Simulation summary

When Ti substituting for Zr (9-fold site) in Zr3Ga5 (space group Cmcm) (1 in 12) is calculated with r²SCAN+SOC, the near-Fermi-level density of states (DOS, window half-width ≈ 0.4 eV) is 0.360 states/eV per atom. When a neutral Ba vacancy (V(Ba)) in tetragonal Ba2IrAgC (space group P4/mmm) (30-atom supercell) is calculated with r²SCAN, the near-Fermi-level density of states (DOS, window half-width ≈ 0.4 eV) is 0.355 states/eV per atom. We ran rMS-RPBEl on rhombohedral SrTa3O6 (space group R3m) and found that its near-Fermi-level density of states (DOS, window half-width ≈ 0.4 eV) is 0.402 states/eV per atom. When Ni-site Co (Co(Ni)) in B20 nickel monosilicide (x_Co = 12.5%) is calculated with r²SCAN+rVV10, the near-Fermi-level density of states (DOS, window half-width ≈ 0.4 eV) is 0.301 states/eV per atom. We ran LDA on Ge-site Mn (Mn(Ge)) in β-molybdenum digermanide (space group I4/mmm) (site fraction 1/18) and found that its near-Fermi-level density of states (DOS, window half-width ≈ 0.4 eV) is 0.352 states/eV per atom, its spin polarisation of the electronic states near the Fermi level is 17.02 %, its total magnetic moment per cell is 3.646 μ_B and its largest single-site spin moment (m_max) is 3.302 μ_B. When Ga2AsSb (space group P21) is calculated with GGA-PBEsol, the near-Fermi-level density of states (DOS, window half-width ≈ 0.4 eV) is 0.390 states/eV per atom. When trigonal BaY2S3 (space group P-3m1) is calculated with AM05, the near-Fermi-level density of states (DOS, window half-width ≈ 0.4 eV) is 0.401 states/eV per atom. When Te-site Sb (Sb(Te)) (site 3 of 3) in a sheet of HfZr2Se3Te3 (site fraction 1/9) is calculated with r²SCAN, the near-Fermi-level density of states (DOS, window half-width ≈ 0.4 eV) is 0.159 states/eV per atom. We ran r²SCAN on In-site Au (Au(In)) in A15 Nb3In (x_Au = 12.5%) and found that its near-Fermi-level density of states (DOS, window half-width ≈ 0.4 eV) is 1.201 states/eV per atom. When a neutral In-on-Ti antisite defect (In(Ti)) (next to 4 Sn and 8 Ti) in tetragonal Ti5In2Sn (space group I4/mmm) (40-atom supercell) is calculated with GGA-PBEsol, the near-Fermi-level density of states (DOS, window half-width ≈ 0.4 eV) is 0.998 states/eV per atom. We ran SOGGA on Cd substituting for Al in Y3AlC3 (space group Pmma) (1 in 4) and found that its near-Fermi-level density of states (DOS, window half-width ≈ 0.4 eV) is 0.327 states/eV per atom. When a neutral Zn vacancy in Sr2AgZn (space group P4/mmm) (32-atom cell) is calculated with r²SCAN, the near-Fermi-level density of states (DOS, window half-width ≈ 0.4 eV) is 0.743 states/eV per atom.